Simulation summary

VSi2 in P6222, S migration by the interstitial mechanism, on the way S takes a site of Si and pushes that atom out, in the fastest direction, within the (001) plane, under 1 bar each of H2S and H2, as if the solution stayed dilute and no compound formed by r²SCAN+rVV10 + harmonic transition-state theory on rescaled r²SCAN geometries and vibrations (remark: not checked against measurements; an unconverged hop may be higher; reaching this path from the most stable site may cost more) → base-10 logarithm of the permeability in atoms per meter per second at 100 °C -62.6, base-10 logarithm of the permeability in atoms per meter per second at 400 °C -26.2, base-10 logarithm of the permeability in atoms per meter per second at 800 °C -9.2
Mo3Si in Pm-3n, N trapped at a vacancy of Si, N next to 4 Mo, one Mo atom moved from its own site to a site of Si, including the vacancy's formation, N taken from N2 gas, removed Si referred to the pure element by RPBE on rescaled r²SCAN geometries (remark: not checked against measurements) → energy of solution ΔE_sol (ZPE not included) 3.97 eV, energy of solution corrected for zero-point vibrations using r2SCAN frequencies 3.99 eV
OH⁻ etching of the Si-H bond of the SiH₂(CH₃)-H cluster (model for H-rich SiC or SiCO) in water, with 3 extra explicit water molecules and 1 M etchant, via an associative route by DLPNO-CCSD(T)/CBS//B3LYP-D4 plus ωB97M-V/SMD solvation (remark: this method missed its lab check) → free energy of activation ΔG_act (25 °C, max. rise from reactants or any prior minimum) 72.1 kJ mol⁻¹, log10 of the Eyring rate constant per bond (s⁻¹) at 25 °C and 1 M etchant 0.2
bare CoSi2(111), ending in a Si-Co-Si trilayer, ordered monolayer of the carboxylic acid C19H38O2 (R-COOH → RCOO* + ½ H2, R = octadecyl), grafting density 3.28 molecules/nm², 2 per simulation cell by rev-vdW-DF2 → number of gauche defects in the tails 0 per cell, mean number of adsorbate–substrate bonds 2 per molecule, mean O_ads–Si_surf bond length 1.83 Å, distance from the adsorbed molecule's O to the surface Co it is bonded to 2.02 Å